{"formula": "ordered Hf₀.₅Zr₀.₅O₂", "sg": "No. 7", "case": "Al_Zr-Ta_Hf associate, polar orthorhombic phase, Hf and Zr in alternate (001) planes, charge +1, spin 1/2, about C1 symmetry, nucleus: Al with 6 O at 1.92 to 1.98 Å, part of the defect, 1.96 Å from the atom with the most spin", "xc": "DD-PBE0 on HSE06 geometries", "remark": "a lower, rearranged state exists", "e²qQ/h of ²⁷Al [MHz]": 3.19, "spin density integrated over the atom's Voronoi cell [electrons]": -0.008}
{"formula": "H₃PO₄-mediated Si–N bond breaking with H₃O⁺ participation in the Si(OH)F₂-NHSiH₃ cluster model of SiN_x in aqueous media", "case": "3 further explicit waters, etchant at 1 mol/L, its parts already together, associative path", "xc": "ωB97M-V/SMD//B3LYP-D4", "remark": "this method missed its lab check", "complexation free energy at 25 °C (reactant complex minus separated reactants) [kJ/mol]": 28.4, "ΔG_TS1 relative to the sum of the isolated reactants (Si–O bond making, T = 25 °C) [kJ/mol]": 51.3, "Gibbs energy change from the separated reactants to the first intermediate (adduct) at 25 °C [kJ/mol]": 34.7, "TS2 free energy referenced to the free reactants (H-transfer step, T = 25 °C) [kJ/mol]": 49.2, "Gibbs free energy change from the separated reactants to the second intermediate, an adduct, at 25 °C [kJ/mol]": 1.6, "relative Gibbs energy of the post-reaction complex (25 °C, separated reactants as zero) [kJ/mol]": -34.1}
{"formula": "a-InGaZnO (In:Ga:Zn = 10:1:1)", "case": "In atom (bonded to 6 O; 2.99 Å from the defect) at interstitial H (charge -1; as H on metal; nearest metals In at 1.9 Å, In at 2.0 Å, Zn at 2.5 Å, In at 3.0 Å and In at 3.6 Å)", "xc": "LAK on r²SCAN geometries", "remark": "such values missed their lab check, which had only other elements; a learned potential made the glass; usually not the lowest form at this charge", "¹¹⁵In quadrupolar coupling constant C_Q [MHz]": 236}
{"formula": "exchange reaction SiBr₄(g) + In(CH₃)₃(g) → SiBr₃CH₃(g) + In(CH₃)₂Br(g)", "xc": "PW6B95-D3(BJ)//ωB97X-D3(BJ)", "remark": "not checked against measurements", "molar reaction enthalpy ΔrH at T = 298 K [kJ/mol]": -117.5}